Calculations on LuNbO2Se2 [P-4m2, #115] (pressurized to 2 GPa) with LDA yield a ΔV/V of -3.025 %.
With PBE, we obtain for NaEuZn2 [P4/mmm] (at 1.5 GPa) a ΔV/V of -5.828 %.
With PBE, we obtain for CdI2-type PdTe2 (pressurized to 3 GPa) a ΔV/V of -4.706 %.
With r2SCAN, we obtain for ordered W0.25Mo0.75N [P6_3mc, #186] (pressurized to 5 GPa) a ΔV/V of -1.354 %.
With r2SCAN, we obtain for rutile-type CaBr2 [P4_2/mnm, #136] (pressurized to 3 GPa) a ΔV/V of -8.098 %.
With rev-vdW-DF2, we obtain for Ga2SbCl [P-6m2, #187] (pressurized to 0.5 GPa) a ΔV/V of -3.371 %.
Calculations on TaW2Mo2C5 [P3m1, #156] (pressurized to 3 GPa) with PBE yield a ΔV/V of -0.844 %.
With PBE, we obtain for ordered W0.5Mo0.5O3 [P2_1/m, #11] (pressurized to 4 GPa) a ΔV/V of -3.652 %.
With PBEsol, we obtain for Sr2TiN2Br2 [I4/mmm, #139] (pressurized to 20 GPa) a ΔV/V of -19.26 %.
With PBEsol, we obtain for Si2C3 [R3m, #160] (pressurized to 6 GPa) a ΔV/V of -2.953 %.
With PBE, we obtain for BaPbO2S [P4/mmm, #123] (pressurized to 3 GPa) a ΔV/V of -3.896 %.
Calculations on L11 NiCu (pressurized to 6 GPa) with PBEsol yield a ΔV/V of -2.790 %.
With PBEsol, we obtain for Mo3Ru3P2 [Pm, #6] (pressurized to 6 GPa) a ΔV/V of -2.366 %.
Calculations on ordered AlP0.5As0.5 [R3m, #160] (pressurized to 2 GPa) with PBE yield a ΔV/V of -2.510 %.
With PBEsol, we obtain for BaSc2SnO6 [R32, #155] (pressurized to 8 GPa) a ΔV/V of -5.588 %.
Calculations on BaAl4 [I4/mmm, #139] (pressurized to 2 GPa) with r2SCAN yield a ΔV/V of -3.388 %.
With PBEsol, we obtain for Fe2PdNi [P3m1, #156] (pressurized to 5 GPa) a ΔV/V of -2.315 %.
Calculations on PbZnSSe [P3m1, #156] (pressurized to 4 GPa) with PBE yield a ΔV/V of -8.538 %.
Calculations on tetragonal PbTiO3 [P4mm] (at 8 GPa) with PBE yield a ΔV/V of -13.35 %.
Calculations on Y2CdSe4 [P3m1] (at 1 GPa) with PBEsol yield a ΔV/V of -2.185 %.
With PBE, we obtain for SrLi4CTe [R3m, #160] (pressurized to 9 GPa) a ΔV/V of -17.47 %.
Calculations on HgZn2SeTe2 [P3m1, #156] (pressurized to 6 GPa) with PBEsol yield a ΔV/V of -9.315 %.
Calculations on Sn2ZrTiO6 [P4mm, #99] (pressurized to 8 GPa) with PBE yield a ΔV/V of -8.630 %.
Calculations on Pb2SnTiO6 [P4mm, #99] (pressurized to 3 GPa) with PBEsol yield a ΔV/V of -2.085 %.